First-principles data

Formula  Symmetry  Theory  ΔEf [eV per atom]
BeOsSi  I4mm  SevenNet-l3i5+D3(BJ) (machine-learned potential)  -0.5
Ag7Co3  C2/m  r2SCAN meta-GGA  0.2
ordered Rb0.5K2.5P  P3m1, no. 156  PET-OMat-S (machine-learned potential)  -0.2
CdIrRhTi  F-43m, no. 216  r2SCAN meta-GGA  -0.6